DFT results

Crystal, System, Method, Quadrupole coupling eQVzz/h of ²⁷Al [MHz], Net spin on the atom (in its Voronoi cell) [electrons]
sapphire (aluminum oxide), "substitutional Mg impurity at the Al site paired with a substitutional Mg impurity at the Al site (MgAl–MgAl), charge 0, spin 1, about Ci symmetry, nucleus: Al with 6 O at 1.83 to 1.98 Å, 1.96 Å from the atom with the most spin, mean of 2 alike", PBEsol on HSE06 geometries, 3.04, -0.003
aluminum nitride (AlN), "substitutional Zr impurity at the Al site paired with a substitutional Si impurity at the Al site (ZrAl–SiAl), charge +1, spin 1/2, about C1 symmetry, nucleus: Al with 4 N at 1.87 to 1.92 Å, 2.99 Å from the atom with the most spin", r2SCAN on HSE06 geometries, -3.76, 0.013